Computed values

hydroxylated (0001) surface of wurtzite ZnO with 5.6 bridging OH groups per nm², surface Zn atom (bonded to 3 O, and to F of the adsorbate; 1.4 Å below the adsorbate-free surface's top heavy atom) beside reacted ClF3 (split into ClF2 (on O and Zn) and F (on Zn)), surface coverage 0.92 nm⁻²; PBEsol ΔSCF on r2SCAN+rVV10 geometries (remark: its lab check passed, but had no case like this; the slab has an unscreened polarization field; the slab's own field lowers the top's lines by roughly 0.2 eV against the substrate's; other products may be lower); core-level Zn 2p3/2 binding-energy shift (relative to the substrate's own line) 0.30 eV